{"formula": "α-lithium aluminum hexahydride", "case": "+3% uniaxial strain along [0001]", "xc": "GGA-PBEsol", "calculated band gap [eV]": 3.19}
{"formula": "L10 PdPt", "sg": "No. 123", "case": "+0.75% biaxial strain in the (001) plane", "xc": "DFT-LDA", "calculated band gap [eV]": 0.00}